Calculations on a tantalum-for-silicon substitution (Ta$_\text{Si}$) in 4H-SiC (4H, charge -1, S=1, k-site Si, nearly C_3v-symmetric) with DD-PBE0 on HSE06 geometries yield a total spin population on the C atoms of 0.47 electrons, a total spin population on the Si atoms of 0.54 electrons and a total spin population on the Ta atoms of 0.99 electrons. Calculations on a magnesium–hydrogen defect pair (Mg$_\text{C}$–H$_\text{i}$) in cubic diamond (C) (spin-1/2 center with charge 0, near-Cs symmetry) with DFT-HSE06 yield a total spin population on the C atoms of 0.94 electrons, a total spin population on the H atoms of 0.01 electrons and a total spin population on the Mg atoms of 0.05 electrons.